Computed values

When a Zn atom (neighbours O at 1.88 and 1.98 Å; H at 1.69 Å; nearest metal In at 2.66 Å; 1.69 Å from the defect) at an O vacancy holding one H (charge -1; as H on metal; the missing O was bonded to 2 In and 1 Zn; nearest metals Zn at 1.8 Å, In at 2.3 Å, In at 2.3 Å, Ga at 3.2 Å and Ga at 3.7 Å) in low-density a-InGaZnO4 (ρ = 4.75 g/cm³) is calculated with HSE06 on r²SCAN geometries (remark: such values missed their lab check; a learned potential made the glass; metals trap two of the electrons, and in HSE06 such forms are almost never as stable as charge +1), the quadrupole coupling C_Q of ⁶⁷Zn is 28.9 MHz and the field-gradient asymmetry η is 0.86.